Task: estimate the r2SCAN result for CoOsBe₄ (space group P321, No. 150).
Answer: largest local moment 1.34 μ_B, magnetization 0.10 T, magnitude of the spin polarisation P at the Fermi energy 16 % and energy gain of the FM state over the most stable alternative spin configuration -10 meV per magnetic atom

Task: estimate the HSE06 result for RbSc(SO₄)₂ (space group P-3m1, No. 164).
Answer: calculated bandgap energy 6.18 eV

Q: What does r2SCAN give for Zr2NiRh5B2 (space group I4/mmm)?
A: The net magnetic moment μ is 0.00 μ_B/atom.

Q: What does HSE06 give for Li₂SrMgP₂ (space group P2/m, No. 10)?
A: The calculated bandgap energy is 1.65 eV.

Q: What does r2SCAN give for Rb2BiAuO4 (space group P-1)?
A: The enthalpy of formation is -1.16 eV atom⁻¹.

Q: What does the learned potential PET-MAD (on structures that it relaxed and DFT didn't) give for cubic double perovskite Sr₂AlSbO₆ (ion: H, by: interstitial)?
A: The migration energy of interstitial hydrogen from a machine-learned potential is 0.60 eV and the 3D migration barrier of interstitial H (machine-learning potential) is 0.60 eV.

Q: What does r2SCAN give for TiMn₆Ge₆ (space group P-62m, No. 189)?
A: The net magnetic moment μ is 1.55 μ_B/atom.

Q: What does r2SCAN give for FeTiN₂ (space group I4₁/amd, No. 141)?
A: The mass density is 5.78 g cm⁻³, the decomposition energy (negative if stable) is 63 meV atom⁻¹, the E_coh is 5.72 eV atom⁻¹ and the density of states at the Fermi level is 0.31 per eV per atom.

Experiment gives TaB (orthorhombic, Cmcm) a density of 14.29 g/cm³ (X-ray density).
Task: estimate the PBE result for TaB (space group Fm-3m, No. 225).
Answer: mass density 13.11 g cm⁻³, E_coh 7.86 eV atom⁻¹ and density of states at the Fermi level 0.17 per eV per atom

Task: estimate the r²SCAN+U result for Y₄Fe₃O₁₂ (space group P-1, No. 2) (remark: the magnetic order is undecided).
Answer: largest local moment 3.43 μ_B, magnetization 0.00 T and energy gain of the FM state over the most stable alternative spin configuration -7 meV per magnetic atom

Task: estimate the HSE06 result for NaLiO (space group C2/m, No. 12).
Answer: calculated bandgap energy 4.50 eV

As measured, CaTiO3 (Pnma) has a density of 4.1 g/cm³ (293 K).
Task: estimate the r²SCAN+U result for CaTiO3 (space group R3c).
Answer: mass density 3.98 g cm⁻³ and decomposition energy (negative if stable) 12 meV atom⁻¹

Q: What does r2SCAN give for K2TcI6 (space group P21/c)?
A: The calculated bandgap energy is 1.43 eV.

Task: estimate the r2SCAN result for K₄O(O₂) (space group C2/m, No. 12).
Answer: cell volume per atom 20.1 Å3/atom

Task: estimate the r²SCAN+rVV10 result for Be₃As₂ (space group P4₂/nmc, No. 137).
Answer: mass density 3.99 g cm⁻³ and E_coh 3.73 eV atom⁻¹

Task: estimate the r²SCAN+rVV10 result for K₂FeAuCl₆ (space group P2₁/c, No. 14).
Answer: cell volume per atom 25.6 Å3/atom